Calculated properties

With r²SCAN, we obtain for non-crystalline Fe-P (22 at.% P, balance Fe) (remark: a learned potential made the glass) a mass density of 7.092 g/cc, an average CN of 12.2, a mean nearest-neighbour bond distance of 2.563 Å and an energy of formation of -0.128 eV/atom.

Calculations on glassy SiYAlBON (18.4 at.% Si, 10 at.% Y, 9.2 at.% Al, 2.4 at.% B, 42 at.% O and 18 at.% N) with r²SCAN+rVV10 (remark: a learned potential made the glass) yield a mass density of 3.513 g/cc, a tensile modulus of 116 GPa, a mean coordination of the cations of 4.61, a mean nearest-neighbour bond distance of 1.939 Å and an energy of formation of -2.63 eV/atom.

Calculations on glassy IGZO (Zn:In:Ga = 65:25:10) with r²SCAN (remark: a learned potential made the glass) yield a total dielectric constant (electronic + ionic) of 13.2.

With r²SCAN, we obtain for amorphous Fe60Co20B15Ta5 (remark: a learned potential made the glass) a mass density of 8.408 g/cc, an average CN of 12.4, a mean nearest-neighbour bond distance of 2.515 Å and an energy of formation of 0.0375 eV/atom.

With r²SCAN, we obtain for glassy tantalum hafnium aluminum oxide (Hf/(Ta+Hf+Al) = 0.27, Al/(Ta+Hf+Al) = 0.18) (remark: a learned potential made the glass) a total dielectric constant (electronic + ionic) of 15.9.

Calculations on glassy SiTaLaON (15.7 at.% Si, 13.5 at.% Ta, 7.3 at.% La, 38.1 at.% O and 25.4 at.% N) with r²SCAN (remark: a learned potential made the glass) yield a ΔE_f of -2.275 eV/atom.

Calculations on glassy silicon yttrium aluminum oxide (Y/(Si+Y+Al) = 0.36, Al/(Si+Y+Al) = 0.27) with HSE06 (remark: a learned potential made the glass) yield a calculated E_g (with band tails) of 5.51 eV.

Calculations on amorphous Zr86Ti14 oxide with r²SCAN+rVV10 (remark: a learned potential made the glass) yield a mass density of 5.191 g/cc, a tensile modulus of 137 GPa, a mean coordination of the cations of 6.36, a mean nearest-neighbour bond distance of 2.105 Å and an energy of formation of -3.61 eV/atom.

Calculations on glassy Te-Ge-Se (31 at.% Ge and 20 at.% Se, balance Te) with r²SCAN+rVV10 (remark: a learned potential made the glass) yield a mass density of 5.060 g/cc, a tensile modulus of 18.7 GPa, an average CN of 2.62, a mean nearest-neighbour bond distance of 2.581 Å and an energy of formation of -0.0115 eV/atom.

With r²SCAN, we obtain for glassy niobium tantalum oxide (Nb0.5Ta0.5O2.5) (remark: a learned potential made the glass) a total dielectric constant (electronic + ionic) of 23.4.

Calculations on glassy silicon aluminum yttrium oxide (Al/(Si+Al+Y) = 0.405, Y/(Si+Al+Y) = 0.05) with r²SCAN (remark: a learned potential made the glass) yield a ΔE_f of -3.023 eV/atom.

With a learned potential, we obtain for glassy S-Sb (15 at.% Sb, balance S) a mass density of 2.776 g/cc and a number density of atoms of 36.73 atoms/nm³.